Simulation summary

Q: What does DFT-PBE give for ordered ZnSe0.5Te0.5 in P3m1 (remark: without LO-TO splitting)?
A: The highest optical phonon frequency at Γ is 208 cm⁻¹.

Q: What does DFT-PBEsol give for IrPdNi2Si4 in Pm?
A: The average volume per atom is 13 Å³ per atom.